{"formula": "ScGeSe3", "sg": "R-3, No. 148", "xc": "r2SCAN+rVV10", "shear modulus μ [GPa]": 20, "modulus of elasticity [GPa]": 50}
{"formula": "Sc4Mg3Cu", "sg": "Im-3m, No. 229", "xc": "DFT-r2SCAN", "shear modulus μ [GPa]": 44, "modulus of elasticity [GPa]": 106}
{"formula": "BaZn2(AsO4)2", "sg": "P21/c, No. 14", "xc": "r2SCAN+rVV10", "shear modulus μ [GPa]": 35, "modulus of elasticity [GPa]": 93}
{"formula": "CaMn2F6", "sg": "P42/mnm, No. 136", "xc": "r2SCAN+U", "shear modulus μ [GPa]": 27, "modulus of elasticity [GPa]": 75}